Simulation summary

r²SCAN predicts that cubic Ca1 Cu1 Ga1 La1 (F-43m) has a volume per atom of 24.5 Å³/atom.
LDA gives rhombohedral Co1 I3 (R-3) (at 6 GPa) a volume per atom of 24.3 Å³/atom.